Simulation summary

* H-elimination step cyclo[C(CH2)CHCHCHCHCH]* → cyclo[C(CH)CHCHCHCHCH]* + H* on an Mo(110) slab: rev-vdW-DF2 (remark: this method missed its lab check) activation barrier from the adsorbed reactant 0.80 eV
* SiClF3(ads) → SiF3(ads) + Cl(ads) on Ni-terminated δ-Ni2Si(100) (axes b < a < c): RPBE//rev-vdW-DF2 (remark: the reactant is unbound in this method, so this means little) activation barrier from the adsorbed reactant 0.51 eV
* the reaction Ti(N(CH3)2)(NH2)* → Ti(NH2)* + N(CH3)2* on N/Ti-terminated TiN(100): r2SCAN+rVV10//rev-vdW-DF2 (remark: the same calculation in rev-vdW-DF2 missed its lab check) activation barrier from the adsorbed reactant 2.14 eV
* decomposition of chemisorbed or physisorbed AlH2I to surface-bound AlH2 and I on Al/Ir-terminated IrAl(110): RPBE//rev-vdW-DF2 (remark: a bond is so stretched that an adsorbate may be little more than its pieces; the barrier may be far too high, as the path may not begin at the reactant's lowest pose; the saddle is mainly another motion than the bond's breaking) activation barrier from the adsorbed reactant 0.75 eV
* HCHO* → HCO* + H* on W(110): optB88-vdW//rev-vdW-DF2 (remark: the same calculation in rev-vdW-DF2 missed its lab check) activation barrier from the adsorbed reactant 0.37 eV, energy of the transition state relative to the gas-phase reactant -2.01 eV
* the reaction CH2C(C)C(C)CHCHCC* → CH2C(C)C(C)CHCHC* + C* on Ru(0001): RPBE//rev-vdW-DF2 activation barrier from the adsorbed reactant 0.97 eV
* surface reaction CHCHCCHCHC_ads → CHCCHCHC_ads + CH_ads over Co(0001): optB88-vdW//rev-vdW-DF2 (remark: the same calculation in rev-vdW-DF2 missed its lab check) activation barrier from the adsorbed reactant 0.92 eV
* the reaction Al(N(CH3)2)2Cl* → Al(N(CH3)2)2* + Cl* on Al-terminated RuAl(100): RPBE//rev-vdW-DF2 activation barrier from the adsorbed reactant 0.57 eV, energy of the transition state relative to the gas-phase reactant -1.02 eV
* PO* → O* + P* on Al/Co-terminated CoAl(110): optB88-vdW//rev-vdW-DF2 (remark: the same calculation in rev-vdW-DF2 missed its lab check) activation barrier from the adsorbed reactant 0.12 eV
* C2H2* → CHC* + H* on Ir(111): optB88-vdW//rev-vdW-DF2 (remark: the same calculation in rev-vdW-DF2 missed its lab check) activation barrier from the adsorbed reactant 1.44 eV, energy of the transition state relative to the gas-phase reactant -1.45 eV
* the reaction SiF3I* → SiF2I* + F* on Ru/Si-terminated CsCl-type RuSi(110): optB88-vdW//rev-vdW-DF2 (remark: the same calculation in rev-vdW-DF2 missed its lab check; only an estimate, as no saddle converged) activation barrier from the adsorbed reactant 1.04 eV, energy of the transition state relative to the gas-phase reactant 0.47 eV
* the reaction Si(CH3)2(CHCH2)* → Si(CH3)(CHCH2)* + CH3* on Cu(111): RPBE//rev-vdW-DF2 activation barrier from the adsorbed reactant 1.53 eV
* Al(CH3)Cl* dissociation into AlCl* and CH3* on the Al/Rh-terminated RhAl(110) surface: rev-vdW-DF2 (remark: this method missed its lab check) activation barrier from the adsorbed reactant 0.42 eV
* reaction cod* → cyclo[CH2CH2CHCHCH2CHCHCH]* + H* on Si-terminated PtSi(011) (axes b < a < c), cod: 1,5-cyclooctadiene: r2SCAN+rVV10//rev-vdW-DF2 (remark: the same calculation in rev-vdW-DF2 missed its lab check) activation barrier from the adsorbed reactant 1.10 eV, energy of the transition state relative to the gas-phase reactant -1.20 eV
* reaction Rh(acac)3* → Rh(CH3C(O)CHC(CH2)O)(acac)2* + H* on Rh(111) precovered with 7.6 H per nm², 1.57 nm² cell, acac: acetylacetonate: RPBE//rev-vdW-DF2 (remark: the reactant is unbound in this method, so this means little) activation barrier from the adsorbed reactant 0.71 eV
* breakdown of surface-bound AlH(CH3)2 to adsorbed AlH(CH3) and CH3 fragments on Al-terminated θ-CuAl2(001) precovered with 21.9 × 10¹⁴ Cu atoms/cm², 1.46 nm² cell: rev-vdW-DF2 (remark: this method missed its lab check on clean surfaces' barriers; the surface itself rearranges; the layer rearranges into a lower form than its reference; it may split as it lands; the layer has a lower arrangement that the search missed; counts from the reactant's rearranged layer; the top may be too high, as its layer is in a higher form than the reactant's; the layer is metastable) activation barrier from the adsorbed reactant 0.58 eV